First-principles data

formula	symmetry	method	result
Sc2MnAlC	P4/mmm	r²SCAN	principal EFG component V_zz at the C site -0.10 ×10²¹ V/m²; quadrupole asymmetry parameter for carbon 0.00
Ba₂Rh₂Sn₃	C2/m	r²SCAN	principal EFG component V_zz at the Ba site -17.9 ×10²¹ V/m²; quadrupole asymmetry parameter for barium 0.40; size of the Ba NMR quadrupolar coupling C_Q 102 MHz; highest ν_NQR(Ba) 52.3 MHz; principal EFG component V_zz at the Rh site 3.80 ×10²¹ V/m²; quadrupole asymmetry parameter for rhodium 0.56
CaAsP	C2	r²SCAN	principal EFG component V_zz at the As site -28.8 ×10²¹ V/m²; quadrupole asymmetry parameter for arsenic 0.42; size of the As NMR quadrupolar coupling C_Q 216 MHz; highest ν_NQR(As) 111 MHz; principal EFG component V_zz at the P site -10.8 ×10²¹ V/m²; quadrupole asymmetry parameter for phosphorus 0.57
ScZr2Zn6	P6/mmm	r²SCAN	principal EFG component V_zz at the Sc site -2.82 ×10²¹ V/m²; quadrupole asymmetry parameter for scandium 0.00; size of the Sc NMR quadrupolar coupling C_Q 15.0 MHz; highest ν_NQR(Sc) 3.21 MHz; principal EFG component V_zz at the Zr site -11.4 ×10²¹ V/m²; quadrupole asymmetry parameter for zirconium 0.00
KIrZnH₆	P312	r²SCAN	principal EFG component V_zz at the K site -2.36 ×10²¹ V/m²; quadrupole asymmetry parameter for potassium 0.00; size of the K NMR quadrupolar coupling C_Q 3.44 MHz; highest ν_NQR(K) 1.72 MHz; principal EFG component V_zz at the Zn site 11.2 ×10²¹ V/m²; quadrupole asymmetry parameter for zinc 0.00
CuScW₂O₈	C2/c	r²SCAN	principal EFG component V_zz at the Cu site -0.91 ×10²¹ V/m²; quadrupole asymmetry parameter for copper 0.34; size of the Cu NMR quadrupolar coupling C_Q 4.82 MHz; highest ν_NQR(Cu) 2.46 MHz; principal EFG component V_zz at the Sc site 1.97 ×10²¹ V/m²; quadrupole asymmetry parameter for scandium 0.48
DyOs₂Si₂	I4/mmm	r²SCAN	principal EFG component V_zz at the Si site 1.60 ×10²¹ V/m²; quadrupole asymmetry parameter for silicon 0.00
RbCe2Se6	Immm	r²SCAN+rVV10	principal EFG component V_zz at the Rb site -1.09 ×10²¹ V/m²; quadrupole asymmetry parameter for rubidium 0.20; size of the Rb NMR quadrupolar coupling C_Q 3.50 MHz; highest ν_NQR(Rb) 1.76 MHz
NaTiVO₅	C2/c	r²SCAN	principal EFG component V_zz at the Na site 1.14 ×10²¹ V/m²; quadrupole asymmetry parameter for sodium 0.65; size of the Na NMR quadrupolar coupling C_Q 2.87 MHz; highest ν_NQR(Na) 1.53 MHz; principal EFG component V_zz at the Ti site -10.9 ×10²¹ V/m²; quadrupole asymmetry parameter for titanium 0.14
HfSnMoO₆	P4₂nm	r²SCAN	principal EFG component V_zz at the Mo site -16.2 ×10²¹ V/m²; quadrupole asymmetry parameter for molybdenum 0.77; size of the Mo NMR quadrupolar coupling C_Q 8.63 MHz; highest ν_NQR(Mo) 2.37 MHz
SrNiPtGa₂	P4/nmm	r²SCAN	principal EFG component V_zz at the Sr site 2.26 ×10²¹ V/m²; quadrupole asymmetry parameter for strontium 0.00; size of the Sr NMR quadrupolar coupling C_Q 16.7 MHz; highest ν_NQR(Sr) 2.78 MHz; principal EFG component V_zz at the Ni site 1.55 ×10²¹ V/m²; quadrupole asymmetry parameter for nickel 0.00
In₃GaF₆	Fm3̄m	r²SCAN	principal EFG component V_zz at the Ga site 0.00 ×10²¹ V/m²; principal EFG component V_zz at the F site 7.88 ×10²¹ V/m²; quadrupole asymmetry parameter for fluorine 0.00
Pd₅Ag₂Au₅	C2/m	r²SCAN	principal EFG component V_zz at the Ag site 0.50 ×10²¹ V/m²; quadrupole asymmetry parameter for silver 0.22
Rb2Au2NpTe4	C2/m	r²SCAN+rVV10	principal EFG component V_zz at the Rb site 1.28 ×10²¹ V/m²; quadrupole asymmetry parameter for rubidium 0.88; size of the Rb NMR quadrupolar coupling C_Q 4.12 MHz; highest ν_NQR(Rb) 2.31 MHz
SrRh₂Zn₅	Immm	r²SCAN	principal EFG component V_zz at the Sr site 6.98 ×10²¹ V/m²; quadrupole asymmetry parameter for strontium 0.01; size of the Sr NMR quadrupolar coupling C_Q 51.5 MHz; highest ν_NQR(Sr) 8.58 MHz; principal EFG component V_zz at the Rh site 1.66 ×10²¹ V/m²; quadrupole asymmetry parameter for rhodium 0.97
RaGdCl5	C2/c	r²SCAN+rVV10	principal EFG component V_zz at the Ra site 7.36 ×10²¹ V/m²; quadrupole asymmetry parameter for radium 0.70; principal EFG component V_zz at the Gd site -9.32 ×10²¹ V/m²; quadrupole asymmetry parameter for gadolinium 0.98; size of the Gd NMR quadrupolar coupling C_Q 286 MHz; highest ν_NQR(Gd) 164 MHz
NiGeSbO₆	P3̄1c	r²SCAN+U	principal EFG component V_zz at the Ni site 4.92 ×10²¹ V/m²; quadrupole asymmetry parameter for nickel 0.25; size of the Ni NMR quadrupolar coupling C_Q 19.3 MHz; highest ν_NQR(Ni) 9.74 MHz; principal EFG component V_zz at the Ge site -3.84 ×10²¹ V/m²; quadrupole asymmetry parameter for germanium 0.62
Rb₂KNiF₆	I4/mmm	r²SCAN+U	principal EFG component V_zz at the Rb site -0.89 ×10²¹ V/m²; quadrupole asymmetry parameter for rubidium 0.00; size of the Rb NMR quadrupolar coupling C_Q 2.86 MHz; highest ν_NQR(Rb) 1.43 MHz; principal EFG component V_zz at the K site 1.06 ×10²¹ V/m²; quadrupole asymmetry parameter for potassium 0.00
Y₂MnSi₂	C2/m	r²SCAN	principal EFG component V_zz at the Mn site -1.86 ×10²¹ V/m²; quadrupole asymmetry parameter for manganese 0.80; size of the Mn NMR quadrupolar coupling C_Q 14.9 MHz; highest ν_NQR(Mn) 4.06 MHz
BaPtPuO₆	P3̄1c	r²SCAN	principal EFG component V_zz at the Ba site -16.3 ×10²¹ V/m²; quadrupole asymmetry parameter for barium 0.12; size of the Ba NMR quadrupolar coupling C_Q 93.1 MHz; highest ν_NQR(Ba) 46.7 MHz; principal EFG component V_zz at the O site 10.8 ×10²¹ V/m²; quadrupole asymmetry parameter for oxygen 0.58
NiMnTeS	R3m	r²SCAN+rVV10	principal EFG component V_zz at the Ni site -1.20 ×10²¹ V/m²; quadrupole asymmetry parameter for nickel 0.00; size of the Ni NMR quadrupolar coupling C_Q 4.70 MHz; highest ν_NQR(Ni) 2.35 MHz; principal EFG component V_zz at the Mn site 3.84 ×10²¹ V/m²; quadrupole asymmetry parameter for manganese 0.00
BaY₂Te₄	Pnma	r²SCAN+rVV10	principal EFG component V_zz at the Ba site 1.04 ×10²¹ V/m²; quadrupole asymmetry parameter for barium 0.54; size of the Ba NMR quadrupolar coupling C_Q 5.95 MHz; highest ν_NQR(Ba) 3.12 MHz
C₆H₅Br₃Se	C2/c	r²SCAN+rVV10	principal EFG component V_zz at the Se site -27.4 ×10²¹ V/m²; quadrupole asymmetry parameter for selenium 0.29
ThPtAs	P3m1	r²SCAN	principal EFG component V_zz at the Th site 10.8 ×10²¹ V/m²; quadrupole asymmetry parameter for thorium 0.00; size of the Th NMR quadrupolar coupling C_Q 813 MHz; highest ν_NQR(Th) 244 MHz; principal EFG component V_zz at the As site -10.1 ×10²¹ V/m²; quadrupole asymmetry parameter for arsenic 0.00
Mn₃W(PO₄)₆	R3	r²SCAN+U	principal EFG component V_zz at the W site -0.78 ×10²¹ V/m²; quadrupole asymmetry parameter for tungsten 0.00
KC₆O₃NH₂Cl₂	P1̄	r²SCAN+rVV10	principal EFG component V_zz at the K site 1.63 ×10²¹ V/m²; quadrupole asymmetry parameter for potassium 0.99; size of the K NMR quadrupolar coupling C_Q 2.37 MHz; highest ν_NQR(K) 1.37 MHz; principal EFG component V_zz at the N site -2.08 ×10²¹ V/m²; quadrupole asymmetry parameter for nitrogen 0.98
Zr2V2SnSi	P4mm	r²SCAN	principal EFG component V_zz at the V site 0.32 ×10²¹ V/m²; quadrupole asymmetry parameter for vanadium 0.27; size of the V NMR quadrupolar coupling C_Q 0.403 MHz; highest ν_NQR(V) 0.086 MHz; principal EFG component V_zz at the Sn site -0.42 ×10²¹ V/m²; quadrupole asymmetry parameter for tin 0.00
ReF5	C2/c	r²SCAN+rVV10	principal EFG component V_zz at the Re site 17.4 ×10²¹ V/m²; quadrupole asymmetry parameter for rhenium 0.13; size of the Re NMR quadrupolar coupling C_Q 815 MHz; highest ν_NQR(Re) 244 MHz
Rb2InPuCl6	P21/c	r²SCAN+U	principal EFG component V_zz at the Rb site -1.73 ×10²¹ V/m²; quadrupole asymmetry parameter for rubidium 0.99; size of the Rb NMR quadrupolar coupling C_Q 5.57 MHz; highest ν_NQR(Rb) 3.21 MHz; principal EFG component V_zz at the In site -1.23 ×10²¹ V/m²; quadrupole asymmetry parameter for indium 0.74
CsCuZnS₂	Cmme	r²SCAN+rVV10	principal EFG component V_zz at the Cs site -2.07 ×10²¹ V/m²; quadrupole asymmetry parameter for cesium 0.26; size of the Cs NMR quadrupolar coupling C_Q 0.171 MHz; highest ν_NQR(Cs) 0.036 MHz; principal EFG component V_zz at the Cu site -11.3 ×10²¹ V/m²; quadrupole asymmetry parameter for copper 0.29
PdInGa	Pnma	r²SCAN	principal EFG component V_zz at the Pd site -4.69 ×10²¹ V/m²; quadrupole asymmetry parameter for palladium 0.55; size of the Pd NMR quadrupolar coupling C_Q 74.9 MHz; highest ν_NQR(Pd) 21.3 MHz; principal EFG component V_zz at the In site 4.43 ×10²¹ V/m²; quadrupole asymmetry parameter for indium 0.72
In₃Ga₈Sn	R3m	r²SCAN	principal EFG component V_zz at the Sn site 1.15 ×10²¹ V/m²; quadrupole asymmetry parameter for tin 0.00